Simulation summary

At the rSCAN level, a free-standing 2D crystal of ScSbSe2Te (biaxial in-plane strain ε = +0.5%) (remark: doubtful) shows an E_vac − E_VBM of 6.36 eV.